Computed values

compound, symmetry, case, method, mean atomic volume [Å^3/atom]
W₂In₂O₇, C2/c, -, HSE06 hybrid DFT, 15.4
ReTaB₄, Pmma, -, r2SCAN meta-GGA, 9.7
AlGeBi, P1, -, r²SCAN+rVV10, 25.4
Ag₄CaO₃, P1̄, -, r2SCAN meta-GGA, 16.5
SnSr₃OS₄, Pca2₁, non-spin-polarized, r2SCAN meta-GGA, 24.6
HoNiPb5, Pmma, -, r2SCAN meta-GGA, 27.4
kesterite ZnAg₂SiS₄, -, -, r2SCAN meta-GGA, 20.8
TcCaN₂, I4̄2d, -, r2SCAN meta-GGA, 13.6
LaNdAl2O6, P4/nbm, -, r2SCAN meta-GGA, 10.8
VTi₃Ca₃SrN₈, P2₁/m, -, r2SCAN meta-GGA, 13.5
Fe₂CuCsSe₃S, Pc, -, r2SCAN meta-GGA, 29.0
GaBi₃Se₆, Pnma, -, r²SCAN+rVV10, 28.2
Mn₅VC₃, P2/m, -, r2SCAN meta-GGA, 10.6
AlNiCu₄Li₂Cs₄F₂₄, P2/m, -, r²SCAN+U, 14.2
Y2MgPdO5, P21/m, -, r2SCAN meta-GGA, 12.4
Sr₂Ge₂Si, C2/m, -, r2SCAN meta-GGA, 28.0